DFT results

rMS-RPBEl predicts that a substitutional Si impurity at the Pt site in L12 MnPt3 (1/24 substitution) (remark: doubtful: it includes the strain energy of another functional's geometry) has a substitutional energy of -0.89 eV.